Calculated properties

## the second transition state in the aqueous cleavage of the Sn-O bond of Sn(OH)3-OSn(OH)3 (a cluster model of SnO2) by oxalic acid, 3 further explicit waters, etchant at 1 mol/L, a path on which the metal first binds the new group; at this point: Sn-O forms
B3LYP-D4/C-PCM results
tin–oxygen separation along the bond to the leaving group: 2.105 Å
imag. freq. (abs. value): 73 cm⁻¹
Sn-O distance (forming bond): 3.009 Å
angle between the forming bond and the leaving-group bond: 60 °

## the second transition state in the aqueous cleavage of the Sn-O bond of Sn(OH)3-OSn(OH)3 (a cluster model of SnO2) by acetic acid, 3 further explicit waters, etchant at 1 mol/L, a path on which the metal first binds the new group; at this point: Sn-O breaks and H transfer
B3LYP-D4/C-PCM results
tin–oxygen separation along the bond to the leaving group: 2.850 Å
imag. freq. (abs. value): 82 cm⁻¹